{"formula": "Sn2GeSe6", "case": "two-dimensional structure, under an in-plane biaxial strain of -0.5%", "xc": "DFT (PBEsol)", "calculated lowest direct bandgap [eV]": 0.309}